| Compound | Space group | System | Method | Remark | Energy relative to the P-6m2 order with 33% unlike pairs [meV/atom] |
|---|---|---|---|---|---|
| ordered GaSe0.5S0.5 | No. 187 | P-6m2 order with 0% unlike pairs | optB88-vdW | doubtful: it includes the strain energy of another functional's geometry | -0.268 |